First-principles data

formula; space group; case; method; remark; ΔE_sub [eV]
Sr2CuO2Cl; R-3m; F atom occupying an O lattice site, substitution level 1/8; SevenNet-l3i5+D3(BJ) (machine-learned potential); -; 0.0
Pt6Ni5Si; C2/m; Fe substituting for Ni (site 3 of 3), 1 in 15; r2SCAN meta-GGA; doubtful: the run may have ended in a false, metastable or unconverged electronic or spin state; -0.6
SnSi4; C2/c; P atom occupying a Si lattice site (site 2 of 4), substitution level 1/24; r2SCAN meta-GGA; doubtful; 0.1
Zr6VSb2; P31m; Si atom occupying a Sb lattice site, substitution level 1/6; DFT-LDA; doubtful: it includes the strain energy of another functional's geometry; 0.2
Co2WSi3; P-4m2; Mo atom occupying a W lattice site, substitution level 1/4; r2SCAN meta-GGA; -; -0.3
Zr2AgS4; Fd-3m; Se substituting for S, 1 in 32; PET-OMAD-S (machine-learned potential); -; 0.5
SrMn2Sb2; P-3m1; S substituting for Sb, 1 in 12; MACE-MPA-0 (machine-learned potential); -; -1.2
RhSi3As2; P1; Pd atom occupying a Rh lattice site (site 2 of 2), substitution level 1/6; r2SCAN-L; doubtful: it includes the strain energy of another functional's geometry; 1.0
TaPd2; Immm; Sb substituting for Pd, 1 in 18; r2SCAN+rVV10; doubtful: it includes the strain energy of another functional's geometry; 0.7
Mg3CdS4; P-43m; Tl substituting for Cd, 1 in 8; SevenNet-0 (machine-learned potential); -; 1.0
Ba2Pd6AlAs; R-3m; Ga atom occupying an Al lattice site, substitution level 1/4; vdW-DF2; doubtful: it includes the strain energy of another functional's geometry; 0.7
HfZr2B6; P6/mmm; Ta atom occupying a Zr lattice site, substitution level 1/12; TM; doubtful: it includes the strain energy of another functional's geometry; 0.9
Sc4Si3; I-43d; As atom occupying a Si lattice site, substitution level 1/12; SevenNet-l3i5 (machine-learned potential); -; -1.2
K2BaCd2Te4; P-1; Hg substituting for Cd, 1 in 6; r2SCAN meta-GGA; -; 0.7
Ga2Al2BAs5; R3m; Sn atom occupying an Al lattice site (site 2 of 2), substitution level 1/8; r2SCAN meta-GGA; doubtful; 2.1
ZrNbSn2S8; Pm; Bi atom occupying a Sn lattice site (site 2 of 2), substitution level 1/8; SevenNet-0 (machine-learned potential); doubtful: it includes the strain energy of another functional's geometry; 0.4